Computed values

RPBE//rev-vdW-DF2 run on reaction Al(CH3CH(CH2)CH3)3I* + Cu* → Al(CH3CH(CH2)CH3)2I* + Cu(CH3CH(CH2)CH3)* on Al/Cu-terminated θ-CuAl2(101) (remark: this method puts whole depositions too far uphill; a bond is so stretched that an adsorbate may be little more than its pieces) finished: reaction energy E_rxn, non-interacting separate adsorbates = -0.21 eV
RPBE//rev-vdW-DF2 run on bond scission of adsorbed CF₃ that gives CF₂* and F* on platinum (111) (remark: not checked against measurements) finished: reaction energy E_rxn, non-interacting separate adsorbates = 0.75 eV
ωB97M-V//r2SCAN+rVV10 run on Si(100)-(2×1):F with one F on each dimer atom, etch step (*Si)GeF3 → *SiF + GeF2(g) (GeF2 leaving; once the site has reacted with 2 F2; Ge in place of the reacting Si atom), surface area of 1.18 nm² per cell (remark: r2SCAN+rVV10 missed its lab check on desorption) finished: ΔE_rxn (to separated products) = 0.37 eV
RPBE//rev-vdW-DF2 run on reaction IrCl(CO)* → IrCl* + CO* on Si-terminated IrSi(011) (axes b < a < c) precovered with 2.5 Cl per nm², in-plane cell area 1.57 nm² (remark: this method puts whole depositions too far uphill; an adsorbed state may be short-lived) finished: reaction energy E_rxn, non-interacting separate adsorbates = 0.55 eV
optB88-vdW//rev-vdW-DF2 run on HCOOH* dissociation into COOH* + H* on the Rh(111) surface at an acac coverage of 1.3 nm⁻², 1.57 nm² cell, acac: acetylacetonate (remark: not checked against measurements) finished: reaction energy E_rxn, non-interacting separate adsorbates = -0.63 eV
RPBE//rev-vdW-DF2 run on SiICH₃(ads) → SiCH₃(ads) + I(ads) on Ti₅Si₃(0001) with mixed Si/Ti termination (remark: not checked against measurements; the program warned about an electronic state) finished: reaction energy E_rxn, non-interacting separate adsorbates = -0.96 eV
rev-vdW-DF2//r2SCAN+rVV10 run on β-Ga₂O₃(010) (clean surface), etch step SF4(g) → F (on 2 Ga) + SF3 (on 1 O) (SF4 breaking its S-F bond), simulation cell of 1.37 nm² (remark: not checked against measurements; the surface is metastable, as it has a lower form) finished: product energy minus the sum of the isolated reactant energies = -1.98 eV
RPBE//r2SCAN+rVV10 run on AlN(10-10), with one NH2 on each top Al and one H on each top N, reaction N-H* + N-Ti(NH2)3* → (N)2Ti(NH2)2* + NH3 (condensation; following N-H* + TiCl4 → N-TiCl3* + HCl and then N-TiCl3* + NH3 → N-TiCl2(NH2)* + HCl and then N-TiCl2(NH2)* + NH3 → N-TiCl(NH2)2* + HCl and then N-TiCl(NH2)2* + NH3 → N-Ti(NH2)3* + HCl; the grafted Ti is bonded to one NH and one NH2 of the surface), 0.93 nm² cell (remark: not checked against measurements) finished: reaction energy ΔE with the products at infinite separation = 0.22 eV, energy of reaction to the separated products at the best site found = -0.19 eV, reaction energy excluding product desorption = 0.13 eV, desorption energy E_des of the gaseous product = 0.09 eV
optB88-vdW//rev-vdW-DF2 run on reaction Al(CH3CH(CH2)CH3)2(iPr-amd)* → Al(CH3CH(CH2)CH3)(iPr-amd)* + CH3CH(CH2)CH3* on Al-terminated Ni2Al3(10-11), iPr-amd: N,N'-diisopropylacetamidinate (remark: this method puts whole depositions too far uphill) finished: reaction energy E_rxn, non-interacting separate adsorbates = -1.23 eV
rev-vdW-DF2 on r2SCAN+rVV10 geometries run on a-SiO₂ (normal density, bond-switching model), reaction Si-O + H2 → Si-H + H-O of one molecule with one Si-O bond, averaged over 3 representative bonds (remark: the same calculation in r2SCAN+rVV10 missed its lab check on reaction energies; the glass is a bond-switching model) finished: reaction energy relative to the gas-phase molecule and the pristine glass (negative = exothermic) = 1.56 eV
RPBE//rev-vdW-DF2 run on the reaction AlH(EtCp)* → Al(EtCp)* + H* on Al/Ru-terminated RuAl(110) (remark: this method puts whole depositions too far uphill; an adsorbate's ring lies on the surface, and has nearly left its metal) finished: reaction energy E_rxn, non-interacting separate adsorbates = -0.73 eV
r2SCAN+rVV10 run on F-covered monoclinic HfO₂(-111), 18.3 F atoms/nm², ligand transfer F* + Al(CH3)3 → CH3* + AlF(CH3)2, which hands CH3 to a top Hf atom (originally bonded to 5 F and 3 O; already with 1 CH3 in place of as many F), surface area of 1.31 nm² per cell (remark: not checked against measurements; a surface atom is also pulled from its site; the product has a lower form; the starting surface has a lower form; the surface is metastable, as it has a lower form) finished: ΔE (separated reactants → separated products) = 1.14 eV, desorption energy (E_des) of the gas-phase product = 2.61 eV
r2SCAN+rVV10 run on a-MgSiO₃, reaction Si-O + HCl → Si-Cl + H-O of one molecule with one Si-O bond, for one 1.57 Å Si–O bond chosen for a low-energy transition state, attacked Si bonded to 4 O, leaving O bonded to 1 Si and 1 Mg with a bond angle of 117° (remark: this method missed its lab check on reaction energies; a learned potential made the glass; other bonds change too; the search is unsure in glasses with a metal; the molecule splits at another bond first; the attacked bond doesn't fully break) finished: reaction energy relative to the gas-phase molecule and the pristine glass (negative = exothermic) = 1.12 eV
ωB97M-V//r2SCAN+rVV10 run on OH-terminated 4H-SiC(0001) (one OH per surface Si), reaction O-H* + SiH3(NiPr2) → O-SiH3* + HNiPr2 (first ligand exchange), A = 0.98 nm² per surface cell (remark: not checked against measurements; on the hexagonally stacked one of this polytype's two terraces; the by-product is still bonded) finished: energy change from separated reactants to products still adsorbed on the surface = -0.38 eV
r2SCAN+rVV10//rev-vdW-DF2 run on chlorine loss from adsorbed SiCl₂CH₃ (SiCl₂CH₃* → SiClCH₃* + Cl*) on the Mo/Si-terminated (110) slab of tetragonal MoSi₂ (remark: not checked against measurements) finished: reaction energy E_rxn, non-interacting separate adsorbates = -0.35 eV
ωB97M-V//r2SCAN+rVV10 run on pristine bixbyite In₂O₃(111) surface, ligand transfer O* + SOF2 → O-SOF* + F*, which hands F to a top In atom (originally bonded to 5 O), surface area of 1.78 nm² per cell (remark: not checked against measurements) finished: reaction energy with the separated reactants as the zero of energy = -0.95 eV